r2SCAN+rVV10 run on NaBaP7 (space group P21/m) finished: volume per atom = 25.4 Å^3/atom
r2SCAN+rVV10 run on TlBeAsS₃ (space group Cmce) finished: volume per atom = 21.6 Å^3/atom
rev-vdW-DF2 run on CaPb₂I₆ (space group I4̄m2) finished: volume per atom = 47.5 Å^3/atom
DFT (PBE) run on LaAc₃ (space group Pm3̄m) finished: volume per atom = 43.3 Å^3/atom